Simulation summary

CoPt2NiSi2 (R-3m) / GGA-PBE (remark: doubtful: it includes the strain energy of another functional's geometry) / ΔEf: -0.19 eV atom⁻¹
Mg4GeSiO8 (F-43m), using the Mg4SnSiO8 cell parameters / MACE-MPA-0+D3(BJ) (machine-learned potential) / aggregate compressional wave velocity VP: 8.320 km s⁻¹ / shear sound speed (polycrystalline): 5.028 km s⁻¹ / Debye temperature derived from elastic moduli: 754.0 K
Hf5NbC6 (C2/m) / r²SCAN / shortest Hf–X distance (X in the first shell): 2.300 Å / longest Hf bond length in the first coordination shell: 2.328 Å
Ru4GeSi3 (R3), +1.5% isotropic strain within the (0001) plane / PET-OMAD-S+D3(BJ) (machine-learned potential) / strain energy Es: 7.129 meV atom⁻¹ / average in-plane stress (σxx + σyy)/2 (tensile > 0): 5.874 GPa
LaBiGa2O6 (I-42m) / r²SCAN+rVV10 / electron effective mass m*: 0.36 m_e
GaTaAs2Br2 (Pm), P = 1 GPa / LDA / calculated energy band gap: 0.27 eV
Mg6N2PSb (P4/mmm) / PET-OMat-S (machine-learned potential) / ΔEf: -0.68 eV atom⁻¹
LiAu7O4 (C2/m) / GGA-PBEsol / mean atomic volume: 16.4 Å3/atom
Al3InP4 (P-43m), +0.5% isotropic strain within the (001) plane / PBE+D3 / directional harmonic mean hole mass ⟨1/mh*⟩⁻¹: 0.350 m_e / strain energy Es: 0.381 meV atom⁻¹ / average in-plane stress (σxx + σyy)/2 (tensile > 0): 0.563 GPa
GeScSb3Te7 (P3m1) / rev-vdW-DF2 / calculated energy band gap: 0.40 eV
Pt4Ge3Si3 (P-6m2) / GGA-PBEsol / density of states N(E) averaged over approximately EF ± 0.2 eV: 0.343 states/eV per atom
cubic perovskite YAlO3 (Pm-3m), at 5 GPa / r²SCAN / electron effective mass m*: 0.46 m_e
InAl3N2P2 (Pm) / GGA-PBE / lowest optical phonon frequency at Γ (imaginary shown as negative): 81.76 1/cm
YInAlN3 (Imm2), P = 8 GPa / HSE06@PBE / calculated Eg^dir: 2.696 eV
NiPt (R-3m), FM / GGA-PBEsol / lattice parameter a: 2.670 Å / lattice parameter c: 25.34 Å / calculated density: 16.16 g/cm³ / ⟨dNN⟩: 2.505 Å
ZrSiO4 (Cmmm) / GGA-PBE / ΔEf: -2.83 eV atom⁻¹; vs expt.: ZrSiO4 (zircon, I41/amd): formation enthalpy -2033.4 kJ/mol (298 K)
AuGaCl4 (C2/m) / MACE-MPA-0+D3(BJ) (machine-learned potential) / mean atomic volume: 25.2 Å3/atom
TiTa3Mo4 (Cmm2), ε_biax = +1% in the (010) plane, all other strains zero / EAM (force field) / strain energy Es: 4.783 meV atom⁻¹ / average in-plane stress (σxx + σyy)/2 (tensile > 0): 4.487 GPa
PdNiZn2 (Pmmm), [100]–[001] shear strain: +2.4% / GGA-PBE / density of states N(E) averaged over approximately EF ± 0.2 eV: 0.283 states/eV per atom / average vF: 7.838 10⁵ m/s / strain energy Es: 1.118 meV atom⁻¹ / shear stress component: 1.230 GPa
SnSi2O6 (C222), +4.5% isotropic strain within the (001) plane / HSE06@PBE / calculated Eg^dir: 5.093 eV
GaY2N3 (P3m1) / LDA / calculated energy band gap: 0.95 eV
In2GaAlN4 (Pm), +2% [010] uniaxial strain / GGA-PBEsol / electron effective mass m*: 0.10 m_e
BaCdF4 (P4/mmm) / PBE+SOC / calculated Eg^dir: 3.910 eV
ZnSiN2 (P3m1) / PET-OMAD-S+D3(BJ) (machine-learned potential) / shear modulus (VRH average): 94.64 GPa / VRH Young's modulus: 243.7 GPa / elastic stiffness coefficient c11: 330.5 GPa / elastic stiffness coefficient c12: 129.3 GPa / elastic stiffness coefficient c13: 98.67 GPa / elastic stiffness coefficient c33: 408.9 GPa